hexagonal ZrO by DFT (r2SCAN) → ρ<sub>calc</sub> 6.92 g/cm³, energy above the convex hull of competing phases -42 meV atom⁻¹, cohesion energy 7.17 eV/atom, DOS at the Fermi level 0.02 per eV per atom
SrAcGaTiO<sub>6</sub> (space group P2<sub>1</sub>/m) by PBE0 → high-frequency dielectric constant ε<sub>∞</sub> 4.44, lowest zone-centre optical mode frequency 4 1/cm, wavenumber of the highest vibrational mode at the Brillouin zone center with TO–LO splitting 806 1/cm
PdBi (space group Cmcm) by r2SCAN+rVV10 → bulk modulus K 107 GPa
HgCd<sub>3</sub>GeTe<sub>6</sub> (space group P-42<sub>1</sub>m) by hybrid DFT (HSE06) → calculated direct gap E<sub>g</sub>^dir 1.44 eV, bandgap calculated with spin–orbit coupling (SOC) 1.12 eV, ρ<sub>calc</sub> 5.87 g/cm³, energy above the convex hull of competing phases 13 meV atom⁻¹
La3Tm (space group Pm-3m) by DFT (r2SCAN) → cell volume per atom 35.4 Å³/atom
TlAsO3 (space group P21/c), (201) surface by DFT (r2SCAN) → surface energy 0.23 J/m2
PdAsSe (space group Pbcn) by r2SCAN+rVV10 → ΔE<sub>f</sub> -0.34 eV/atom
Hf<sub>2</sub>TiO<sub>6</sub> (space group I4<sub>1</sub>/a) by DFT (r2SCAN) → magnetization M 0.00 μB/atom
Li<sub>5</sub>Ag<sub>2</sub>As (space group P4/mmm) by DFT (r2SCAN) → ΔE<sub>f</sub> -0.39 eV/atom
CsHg<sub>3</sub>Cd<sub>3</sub>GeAs<sub>3</sub>Se<sub>12</sub> (10-10) surface (space group R3) by r2SCAN+rVV10 (remark: may be polar) → surface energy 0.52 J/m2
PbO2 (space group Pnma) by hybrid DFT (HSE06) → calculated energy band gap 0.58 eV [measured: PbO2 (β, P42/mnm): optical gap = 1.7 eV]
Tl2GeS4 (space group P21/c) by r2SCAN+rVV10 → shear modulus 7 GPa, Young's modulus 18 GPa
Nb<sub>5</sub>V<sub>4</sub>O<sub>12</sub> (space group Pm) by r2SCAN+U → magnetization M 0.00 μB/atom
HgS (space group Pnma) by r2SCAN+rVV10 → calculated energy band gap 1.66 eV [measured: HgS (P3121): band gap = 2.0 eV (red form)]
GaGe2SbTe6 (space group R3), temperature: 300 by Boltzmann equation in r2SCAN+rVV10 → BTE-calculated mean phonon thermal conductivity κ<sub>ph</sub> at 300 K using the r²SCAN functional 1.23 W/mK, lowest directional κ<sub>L</sub> at 300 K (r2SCAN, phonon BTE) 0.67 W/mK, κ<sub>ph</sub> anisotropy ratio (max/min, 300 K, r2SCAN-BTE) 2.25, ⟨Γ/ω⟩ (phonon BTE, r2SCAN, 300 K) 3.90 %, off-diagonal share of the lattice thermal conductivity at 300 K from r2SCAN Boltzmann transport 10.00 %
Hf2(CN2)N2 (space group P-3m1) by r2SCAN, of the electrons alone, at long wavelengths → double refraction 0.334, refractive index (RI) 2.438